Within DFT (r2SCAN), orthorhombic CuSeO4 [Pnma] is found to have a C11 of 152 GPa, a C12 of 48.6 GPa, a C13 of 59.3 GPa, a C22 of 87.8 GPa, a C23 of 31.8 GPa and a C33 of 80.6 GPa.
Within DFT (r2SCAN), orthorhombic BiInO4 [Cmmm] is found to have a C11 of 364 GPa, a C12 of 13.3 GPa, a C13 of 119 GPa, a C22 of 258 GPa, a C23 of 123 GPa and a C33 of 321 GPa.
rhombohedral Mg3Rh2Sn2 [R-3m] was studied in DFT (r2SCAN), where its C11 equals 182 GPa, its C12 equals 125 GPa, its C13 equals 40.1 GPa, its C33 equals 139 GPa, its C44 equals 26.2 GPa and its C14 equals -3.4 GPa.
monoclinic NaVCl4 [C2/c] was studied in r²SCAN+U+rVV10, where its C46 equals -9.3 GPa.
Within DFT (r2SCAN), cubic AuIn7 [Fm-3m] is found to have a C11 of 52.4 GPa, a C12 of 44.1 GPa and a C44 of 4.7 GPa.
YHf2Ir2 [I4/mmm] was studied in DFT (r2SCAN), where its C11 equals 192 GPa, its C12 equals 122 GPa, its C13 equals 122 GPa, its C33 equals 225 GPa, its C44 equals 22.9 GPa and its C66 equals 64.2 GPa.
triclinic BaCu2(PO4)2 [P-1] was studied in DFT (r2SCAN), where its C45 equals -0.1 GPa, its C46 equals 6.3 GPa and its C56 equals -2.3 GPa.
ZrTa2Nb6 [C2/m] was studied in DFT (r2SCAN), where its C46 equals 15.5 GPa.
rhombohedral CoAuS2 [R-3m] was studied in DFT (r2SCAN), where its C11 equals 173 GPa, its C12 equals 56.4 GPa, its C13 equals 72.3 GPa, its C33 equals 366 GPa, its C44 equals 25.8 GPa and its C14 equals -0.9 GPa.
caoxite (CaC2O4·3H2O) was studied in r²SCAN+rVV10, where its C24 equals -10.3 GPa, its C25 equals 3.8 GPa, its C26 equals -4.9 GPa, its C34 equals -4.6 GPa, its C35 equals 13.8 GPa and its C36 equals -4.7 GPa.
weberite-type Ag2NiCrF7 was studied in r²SCAN+U, where its C11 equals 158 GPa, its C12 equals 76.5 GPa, its C13 equals 58.5 GPa, its C22 equals 119 GPa, its C23 equals 71.5 GPa and its C33 equals 111 GPa.
Within r²SCAN+rVV10, monoclinic ScZr2Te4 [C2/m] is found to have a C11 of 114 GPa, a C12 of 30.5 GPa, a C13 of 35.5 GPa, a C22 of 101 GPa, a C23 of 43.9 GPa and a C33 of 108 GPa.
monoclinic SrMgCo2F8 [P2/m] was studied in r²SCAN+U, where its C11 equals 71.8 GPa, its C12 equals 52.2 GPa, its C13 equals 52.5 GPa, its C22 equals 172 GPa, its C23 equals 49.6 GPa and its C33 equals 88.3 GPa.
Within r²SCAN+U, monoclinic Ca2CrRuO6 [P2_1/c] is found to have a C44 of 106 GPa, a C55 of 89.8 GPa, a C66 of 112 GPa, a C15 of 2.4 GPa, a C25 of 0.7 GPa and a C35 of -0.9 GPa.
Within r²SCAN+rVV10, monoclinic Sn3GeS4 [Pm] is found to have a C44 of 26.6 GPa, a C55 of 24.9 GPa, a C66 of 38.5 GPa, a C15 of -0.7 GPa, a C25 of 1.6 GPa and a C35 of 0.7 GPa.
Within r²SCAN+U+rVV10, triclinic Co(H3PO4)2(H2PO4)2 [P-1] is found to have a C44 of 12.3 GPa, a C55 of 12.5 GPa, a C66 of 37.1 GPa, a C14 of 2.0 GPa, a C15 of -0.9 GPa and a C16 of 0.5 GPa.